First-principles data

Ga₀.₁₈₇₅In₀.₈₁₂₅As/In₀.₅₆₂₅Ga₀.₄₃₇₅As₀.₈₁₂₅Sb₀.₁₈₇₅, coherently strained to (001)-oriented In₀.₇₅Al₀.₂₅As / HSE06+SOC / ΔE_c (In0.5625Ga0.4375As0.8125Sb0.1875 relative to Ga0.1875In0.8125As): 0.0822 eV / ΔE_v (Ga0.1875In0.8125As relative to In0.5625Ga0.4375As0.8125Sb0.1875): -0.168 eV / calculated band gap of Ga0.1875In0.8125As: 0.406 eV / calculated band gap of In₀.₅₆₂₅Ga₀.₄₃₇₅As₀.₈₁₂₅Sb₀.₁₈₇₅: 0.320 eV
BeO(101̄0) with a V(110) overlayer / r2SCAN+rVV10 (remark: this method failed a lab check: a work of adhesion's change between two substrates) / interfacial work of separation: 1.19 J/m² / W_ad (capped at 2γ_metal): 1.19 J/m² / wetting angle: 126 °
tetragonal LaOCl(001)/tetragonal Dy₂O₂Te(103) / r2SCAN+rVV10 / interfacial work of separation: 0.778 J/m² / minimum atom–atom distance between film and substrate: 2.77 Å / potential step due to the interface dipole: 0.436 eV
Fm-3m Au(111) on R-3c LaAlO3(11-20) / r2SCAN+rVV10 / minimum atom–atom distance between film and substrate: 2.33 Å / potential step due to the interface dipole: 0.916 eV
cubic NaF(100)/tetragonal AgTcO₄(001) interface / r2SCAN+rVV10 with HSE06 band edges / ΔE_v (NaF relative to AgTcO₄): -1.51 eV / ΔE_c (NaF relative to AgTcO₄): 4.80 eV
cubic InP(110)/post-perovskite CaPtO₃(110) interface / r2SCAN+rVV10 with HSE06 band edges / ΔE_v (InP relative to CaPtO₃): -0.307 eV / ΔE_c (InP relative to CaPtO₃): -2.03 eV
Tl(0001)/single-layer WSe₂ / r2SCAN+rVV10 with HSE06 band edges (remark: this method failed a lab check: a barrier's change between two contacts, against spectra) / electron barrier height: 0.397 eV / hole barrier height: 1.35 eV
monoclinic Pd₅B₂(100)/hexagonal GaN(112̄0) / r2SCAN+rVV10 (remark: this method failed a lab check: work of separation) / interfacial work of separation: 2.30 J/m²